Computed values

| Crystal | Space group | Method | Softest optical mode frequency at q = 0 (negative if unstable) [cm-1] |
|---|---|---|---|
| OsPdAs | F-43m | optB88-vdW | 178.5 |